Simulation summary

## MoS2, recoiling S atom, 2H polytype, bonded to 3 Mo, 150-atom cell at 0 K, at r2SCAN+rVV10's lattice, kicked along [-0.18 -0.82 1 0.12], 50° from pointing at a bonded neighbour, on a line that passes 0.8 Å from the Mo atom 3.9 Å ahead, one trajectory after a recoil of 24.8 eV
r²SCAN molecular dynamics results
ΔE_pot at 38.94 fs (relative to the pristine crystal): 10.95 eV
ΔE_pot at 59.2 fs (relative to the pristine crystal): 16.98 eV
ΔE_pot at 89.38 fs (relative to the pristine crystal): 20.60 eV
ΔE_pot at 132.53 fs (relative to the pristine crystal): 17.67 eV
ΔE_pot at 197.31 fs (relative to the pristine crystal): 16.59 eV
ΔE_pot at 299.04 fs (relative to the pristine crystal): 15.88 eV

## antimony telluride, Te PKA, tetradymite structure, PKA bonded to 6 Sb, 140-atom supercell at 0 K, r2SCAN+rVV10 lattice constants, recoil direction [-0.35 1 -0.65 0.03], 36° off the nearest bond direction, impact parameter 0.9 Å to the Te atom 4.2 Å ahead, single trajectory at a PKA energy of 10.9 eV
PBEsol on r²SCAN geometries results
remark: not checked against measurements
highest potential energy of any trajectory frame, referenced to the ideal crystal: 7.01 eV